Calculated properties

Crystal & Space group & System & Functional & Remark & Electron effective mass [mₑ] \\
\hline
BiSeI & Pnma & - & r²SCAN & - & 0.33 \\
GeP & C2/m & sheet, 1 layer & LDA & - & 0.26 \\
SrPbTi2O6 & I-42m & - & GGA-PBEsol & doubtful & 0.63 \\
Na3AsS2Se2 & P21 & - & GGA-PBEsol & - & 0.50 \\